The reaction O-H* + MoO2Cl2 → O-MoO2Cl* + HCl (first ligand exchange) on GaAs(110) passivated with OH on Ga and H on As, one on each top-layer atom (1.35 nm² cell) was studied in RPBE//r2SCAN+rVV10 (remark: not checked against measurements), where its adsorption energy before reaction (negative if bound) equals -0.01 eV, its reaction energy ΔE, separated reactants → separated products equals 0.26 eV, its ΔE_rxn from the separated reactants to the separated products, at the most favourable site found equals 0.00 eV, its reaction energy ΔE, separated reactants → adsorbed products (before desorption) equals 0.50 eV and its product desorption energy equals -0.24 eV.
The reaction H(g) + Cl* → HCl(g) (abstraction by a radical) at a surface Si atom on Cl-covered Si(001)-2×1, strained by −1.5% in its plane (2.29 nm² cell) was studied in HSE06-D3(BJ)//r2SCAN+rVV10 (remark: not checked against measurements), where its adsorption energy before reaction (negative if bound) equals -0.02 eV, its reaction energy ΔE, separated reactants → separated products equals -0.33 eV, its reaction energy ΔE, separated reactants → adsorbed products (before desorption) equals -0.59 eV and its product desorption energy equals 0.26 eV.
Within HSE06-D3(BJ)//r2SCAN+rVV10, the etch step (*Si)2(*SiH)GeH + HF(g) → (*Si)2GeHF + *SiH2 (HF breaking the Ge-Si dimer bond) on Si0.5Ge0.5(100)(2×1) with one H per dimer atom (at a site where one Ge atom starts bonded to H at 1.54, Si at 2.40, Si at 2.41, Si at 2.44 Å, 1.22 nm² cell) (remark: not checked against measurements; one random arrangement of the alloy) is found to have an adsorption energy before reaction (negative if bound) of -0.14 eV and an energy of the product relative to the separated reactants of -0.28 eV.
Within HSE06-D3(BJ)//r2SCAN+rVV10, the reaction O-H* + SiMe3(OMe) → O-SiMe3* + MeOH (first ligand exchange) on alpha-cristobalite SiO2 (101) surface, single silanol coverage 4.9 /nm² (1.63 nm² cell) (remark: not checked against measurements) is found to have an adsorption energy before reaction (negative if bound) of -0.90 eV, a reaction energy ΔE, separated reactants → separated products of -0.57 eV, a reaction energy ΔE, separated reactants → adsorbed products (before desorption) of -1.34 eV and a product desorption energy of 0.77 eV.
Within r2SCAN+rVV10, the reaction O-H* + Hf(MeCp)2Me(OMe) → O-Hf(MeCp)2Me* + MeOH (first ligand exchange) on hydroxylated monoclinic HfO2(-111), with 2.3 terminal OH and 2.3 bridging OH per nm² (1.31 nm² cell) (remark: not checked against measurements) is found to have an adsorption energy before reaction (negative if bound) of -1.59 eV, a reaction energy ΔE, separated reactants → separated products of -1.01 eV, a reaction energy ΔE, separated reactants → adsorbed products (before desorption) of -1.31 eV and a product desorption energy of 0.29 eV.
The ligand transfer F* + CCl4 → Cl* + CFCl3, which hands Cl to a top Zr atom (originally bonded to 6 F) on ZrF4(100) in the β phase (1.54 nm² cell) was studied in ωB97M-V//r2SCAN+rVV10 (remark: not checked against measurements), where its adsorption energy before reaction (negative if bound) equals -0.54 eV, its overall reaction energy, separated reactants to separated products equals 0.06 eV, its reaction energy before product desorption, relative to the separated reactants equals -0.14 eV and its E_des of the gaseous product equals 0.20 eV.
Within ωB97M-V//r2SCAN+rVV10, the reaction GaCH3(g) + H* → GaH(CH3)* (insertion in a surface bond) at a surface Ga atom on H-passivated GaN(0001) (H on three top atoms in four, 1.05 nm² cell) (remark: not checked against measurements) is found to have an adsorption energy before reaction (negative if bound) of -2.19 eV.
The reaction Si2H6(g) → Si2H5* + H* (dissociative adsorption; Si2H5 goes to the Ge atom and H to the Ga atom) at the two atoms of one dimer (bare Ge and bare Ga) on clean Ge(001)-(2×1) surface (2.56 nm² cell) was studied in r2SCAN+rVV10 (remark: not checked against measurements), where its adsorption energy before reaction (negative if bound) equals -0.55 eV and its E(product) − E(separated reactants) equals -1.19 eV.